DFT results

At the DFT-PBE level, ZrMoTe8 (space group P422) (remark: doubtful: it includes the strain energy of another functional's geometry) shows an E_f of -0.32 eV/atom.
At the DFT-PBEsol level, a (110) film of NaBi (about 12 Å thick ({100} on the underlying cubic axes), with Ag for the outermost Na) shows a work function of 4.49 eV.